- NbAlC2 [R-3m, no. 166], (11-20) face, 6.2 Å slab: r2SCAN electron affinity 4.23 eV
- UO2Br, two-dimensional structure: TASK electron affinity 5.72 eV
- NiS2 [P21/c], sheet, 4 layers: LDA electron affinity 4.96 eV
- SnCuSbSe3 [P21/m, no. 11], (110) face, 10.7 Å slab: r2SCAN electron affinity 3.97 eV
- CrOCl [Pmmn, no. 59], two-dimensional structure, 1-layer: LDA+U electron affinity 5.42 eV
- AlAg2BO4 [I-4, no. 82], (100) face, 4.8 Å slab: PBEsol electron affinity 3.38 eV
- K2NaNbSe4 [I-42m], (100) surface, 4.0 Å film: HSE06 electron affinity 3.39 eV
- MoWSe2Te2 [C2/m, no. 12], two-dimensional structure, 2-layer: LDA electron affinity 3.64 eV
- TaTiO4 [P2/c, no. 13], (001) face, 5.0 Å slab: r2SCAN+rVV10 electron affinity 4.10 eV
- ThFr2I6 [P-3m1, no. 164], (10-10) face, 14.5 Å slab: r2SCAN electron affinity 2.32 eV
- ordered HfS1.75Se0.25, neutral S vacancy (V_S) (site 2 of 7) in a sheet, 36 atoms/cell: HSE12 electron affinity 4.62 eV
- Pb4Se3Te [P21/m], (100) surface, 10.1 Å film: BLYP (remark: doubtful: the cells may differ in a second way, such as a distortion that only some of them made, so their differences needn't come from the stated change) electron affinity 3.08 eV
- Cu2HgGeS2Te2 [Fmm2], (110) surface, 11.6 Å film: r2SCAN electron affinity 4.49 eV
- TiSnO3, neutral Sn-on-Ti antisite defect (Sn_Ti) in a sheet, 30 atoms/cell: PBEsol electron affinity 3.26 eV
- InSbSe3 [P3m1, no. 156], two-dimensional structure, 1-layer: rVV10 (remark: doubtful) electron affinity 4.89 eV
- Al3GaInSb5 [R3m, no. 160], (11-20) face, 4.4 Å slab: SCAN+rVV10 electron affinity 3.71 eV
- ordered Ba0.8Ca0.2Te [R-3m, no. 166], (11-20) face, 9.6 Å slab: PBEsol electron affinity 2.62 eV
- ZnPS3, neutral S vacancy (V_S) (site 2 of 3) in a sheet, 30 atoms/cell: HISS (remark: doubtful) electron affinity 3.37 eV
- W2Se3Te, S substituting for Se (site 1 of 3) in a sheet, 8.33% S: LDA (remark: doubtful) electron affinity 5.28 eV
- Al2In3N3P2 [Cm, no. 8], (010) face, 7.2 Å slab: HSE06 electron affinity 3.92 eV
- Mn2SrF6 [C2/m, no. 12], (010) face, 8.1 Å slab: r2SCAN+rVV10 (remark: not the ground state) electron affinity 2.15 eV
- Ge3Se2Te [P21/m], (010) surface, 8.1 Å film: HISS electron affinity 4.09 eV
- Ag2K2GeSe4 [Fddd, no. 70], (010) face, 10.2 Å slab: LDA electron affinity 3.96 eV
- ZrS2, two-dimensional structure: HISS electron affinity 5.08 eV